1. an O vacancy near the interface of Al2O3 on In-terminated InAs(001), 1.8 Å into the amorphous Al2O3 from interface 2, the lower cation-terminated (001) face of InAs against Al2O3, at a site bonded to 3 Al: TASK (remark: one site in one model; shallow levels aren't counted; the defect moves or rebonds away from this site; a lower structure may be missing) equilibrium defect charge state across the full band gap of InAs 2 e